{"compound": "monoclinic Li2Tl2STe3", "space_group": "C2, No. 5", "method": "GGA-PBEsol", "remark": "without LO-TO splitting", "ω_max(Γ) [cm^-1]": 392}
{"compound": "rhombohedral SrIr2Zn", "space_group": "R-3m, No. 166", "method": "SevenNet-l3i5 (machine-learned potential)", "ΔEf [eV/atom]": -0.2}
{"compound": "rhombohedral SrGaB2S6", "space_group": "R-3, No. 148", "method": "SevenNet-0 (machine-learned potential)", "ΔEf [eV/atom]": -0.7}
{"compound": "hexagonal CuAlS2", "space_group": "P63/mmc, No. 194", "system": "uniaxial strain ∥ [11-20]: +2.4%, transverse dimensions constant", "method": "r²SCAN", "elastic strain energy [meV/atom]": 3.906, "tension-positive uniaxial stress [GPa]": 2.738}